DFT results

[DFT-r2SCAN] orthorhombic Ni4CdB4 (space group Pmmn, orthorhombic): net spin moment = 0.00 μB per atom
[DFT-r2SCAN] orthorhombic NaGaF4 (space group Cmcm, orthorhombic): net spin moment = 0.00 μB per atom
[DFT-r2SCAN] GaAl3O6 (space group Cm): net spin moment = 0.00 μB per atom
[DFT-r2SCAN] Zr2N2Se (space group P-3m1): net spin moment = 0.00 μB per atom
[DFT-PBE] cubic Ca3Mg (space group Pm-3m, cubic): net spin moment = 0.00 μB per atom
[r2SCAN+rVV10] orthorhombic NbOCl2F (space group Cmcm, orthorhombic): net spin moment = 0.00 μB per atom
[HSE06+D3] monoclinic TlBi2O2Cl5 (space group C2/m, monoclinic): net spin moment = 0.00 μB per atom
[DFT-r2SCAN] rhombohedral AgNO3 (space group R-3c, rhombohedral): net spin moment = 0.00 μB per atom
[DFT-r2SCAN] La2Ce2O7 (space group Fd-3m): net spin moment = 0.00 μB per atom
[HSE06+D3] Al2CO (space group Pmc21): net spin moment = 0.00 μB per atom
[DFT-r2SCAN] orthorhombic PbHfF6 (space group Cmme, orthorhombic): net spin moment = 0.00 μB per atom
[DFT-r2SCAN] cubic AgCd (space group Pm-3m, cubic): net spin moment = 0.00 μB per atom